Au5Ca (100) surface (F-43m, No. 216), top layer Au, then 2 Au and, on the other side, top layer 2 Au, then Ca by DFT-r2SCAN -> mean surface energy 0.89 J/m², mean tensile surface stress averaged over directions 1.4 N/m
Ag3Se4Si (101) surface (I-42m, No. 121), top layer Se, then Ag and, on the other side, top layer Ag, then Se by r2SCAN+rVV10 -> mean surface energy 0.41 J/m², mean tensile surface stress averaged over directions -0.1 N/m
Al3Ca2Pd (0001) surface (P63/mmc, No. 194), top layer Pd, then Ca and, on the other side, top layer Ca, then 3 Al by DFT-r2SCAN -> mean surface energy 1.22 J/m², mean tensile surface stress averaged over directions 0.8 N/m
PtSbSe (111) surface (P213, No. 198), top layer Sb, then 4 Pt and, on the other side, top layer 3 Se, then 3 Sb by DFT-r2SCAN -> mean surface energy 0.80 J/m², mean tensile surface stress averaged over directions 1.4 N/m
sarabauite CaO10S6Sb10 (100) surface, top layer Sb, then 2 S and, on the other side, top layer Sb, then O by DFT-r2SCAN -> mean surface energy 0.21 J/m², mean tensile surface stress averaged over directions -0.1 N/m
BCu2S3 (110) surface (Cc, No. 9), top layer Cu, then S and Cu and, on the other side, top layer CuS, then CuS and S by DFT-r2SCAN -> mean surface energy 0.63 J/m², mean tensile surface stress averaged over directions 0.3 N/m
SmAuGe (P63mc), (10-12) surface, ending in half a plane of Au over Ge and 2 Sm and, on the other side, ending in half a plane of Au over Ge by DFT-r2SCAN -> mean surface energy 1.16 J/m², mean tensile surface stress averaged over directions 0.6 N/m
CoNiSi2Y (101) surface (I-4m2, No. 119), top layer Y, then Co and, on the other side, top layer Ni, then Si by DFT-r2SCAN -> mean surface energy 2.16 J/m², mean tensile surface stress averaged over directions 0.3 N/m
clathrate-I Na4Si23 (111) surface, top layer Si, then Na and 3 Si and, on the other side, top layer Si, then 3 Si by DFT-r2SCAN -> mean surface energy 0.84 J/m², mean tensile surface stress averaged over directions -0.2 N/m
Ta3W (001) surface (P4/mmm, No. 123), top layer TaW, then 2 Ta and, on the other side, top layer 2 Ta, then TaW by DFT-r2SCAN -> mean surface energy 3.18 J/m², mean tensile surface stress averaged over directions 0.8 N/m
YNiIn (P-62m), (11-21) surface, ending in 2 Ni over 2 Y and, on the other side, ending in NiIn over Y by DFT-r2SCAN -> mean surface energy 1.20 J/m², mean tensile surface stress averaged over directions 1.0 N/m
GeTi5 (110) surface (Cmmm, No. 65), top layer Ti, then Ti, Ti, Ti and Ge and, on the other side, top layer Ti, then Ge by DFT-r2SCAN -> mean surface energy 1.90 J/m², mean tensile surface stress averaged over directions 2.0 N/m
Ge2O8ScTa (321) surface (I-4m2, No. 119), top layer O, then Ge and, on the other side, top layer GeO, then O by DFT-r2SCAN -> mean surface energy 1.43 J/m², mean tensile surface stress averaged over directions -0.8 N/m
γ-manganese tetraphosphide (001) surface, top layer P, then P and Mn by DFT-r2SCAN -> mean surface energy 1.02 J/m², mean tensile surface stress averaged over directions 1.3 N/m
Tm4Ni2InGe4 (C2/m), (100) surface, ending in Ge over Tm and, on the other side, ending in In over Ge by DFT-r2SCAN -> mean surface energy 1.30 J/m², mean tensile surface stress averaged over directions 1.2 N/m
tantalum arsenide (TaAs) (I41md, No. 109), (103) slab, top layer Ta, then TaAs and, on the other side, top layer As, then TaAs by DFT-r2SCAN -> mean surface energy 1.86 J/m², mean tensile surface stress averaged over directions 3.0 N/m
C14H6K2O18Tb2 (001) surface (P-1, No. 2), top layer O, then O and C and, on the other side, top layer K, then O by r2SCAN+rVV10 -> mean surface energy 0.55 J/m², filled surface states above valence top 0.67 eV, mean tensile surface stress averaged over directions 0.4 N/m
Ag2CdSiTe4 (112) surface (I-42m, No. 121), top layer Te, then Ag2CdSi and, on the other side, top layer 2 Te, then Te by r2SCAN+rVV10 -> mean surface energy 0.48 J/m², mean tensile surface stress averaged over directions -0.1 N/m
L10 iron platinum (001) surface (P4/mmm, No. 123), top layer Fe, then Pt and, on the other side, top layer Pt, then Fe by DFT-r2SCAN -> mean surface energy 2.37 J/m², mean tensile surface stress averaged over directions 2.4 N/m
W2RhIr5 (Amm2), (100) surface, ending in WIr3 over WRhIr2 and, on the other side, ending in WRhIr2 over WIr3 by DFT-r2SCAN -> mean surface energy 2.76 J/m², mean tensile surface stress averaged over directions 4.7 N/m
AlGaPd2Sr (101) surface (P4/nmm, No. 129), top layer 2 Sr, then PdGa and, on the other side, top layer PdGa, then PdAl by DFT-r2SCAN -> mean surface energy 1.10 J/m², mean tensile surface stress averaged over directions 0.6 N/m
N8Ti7V (100) surface (Fm-3m, No. 225), top layer Ti4N4, then Ti3VN4 and, on the other side, top layer Ti3VN4, then Ti4N4 by DFT-r2SCAN -> mean surface energy 1.48 J/m², mean tensile surface stress averaged over directions 4.1 N/m
YNiAl (P-62m), (0001) surface, ending in Y3Ni over Ni2Al3 and, on the other side, ending in Ni2Al3 over Y3Ni by DFT-r2SCAN -> mean surface energy 1.66 J/m², mean tensile surface stress averaged over directions 1.1 N/m
Al2Pd3Sr (10-11) surface (P6/mmm, No. 191), top layer half a plane of Al, then Pd and, on the other side, top layer half a plane of Al, then SrPd2 by DFT-r2SCAN -> mean surface energy 1.39 J/m², mean tensile surface stress averaged over directions 0.6 N/m